DFT results

crystal & symmetry & case & functional & remark & result \\
\hline
KNi2S2 & P-3m1 & (0001) surface, slab: large & BEEF-vdW, on RPBE's structures & - & E$_{ads}$(Cl) from BEEF-vdW -2.15 eV \\
tetragonal Mg-Hg-Ga compound Mg$_{4}$Hg$_{3}$Ga (110) surface & No. 123 & - & BEEF-vdW, on RPBE's structures & relaxed again to a volume 9% larger than its try's & E$_{ads}$(Cl) from BEEF-vdW -1.677 eV \\
cubic Dy-Cu-In compound DyCuIn (110) surface & No. 216 & slab: large & BEEF-vdW, on RPBE's structures & - & E$_{ads}$(Cl) from BEEF-vdW -2.74 eV; BEEF-vdW adsorption energy of OH -2.11 eV; ΔE_Cl* − ΔE_OH* (BEEF-vdW) -0.63 eV \\
hexagonal Zr$_{3}$Al$_{3}$C$_{5}$ (zirconium aluminum carbide) & No. 194 & (0001) slab, slab: large & BEEF-vdW, on RPBE's structures & - & E$_{ads}$(Cl) from BEEF-vdW -2.41 eV; BEEF-vdW adsorption energy of OH -1.88 eV; ΔE_Cl* − ΔE_OH* (BEEF-vdW) -0.539 eV \\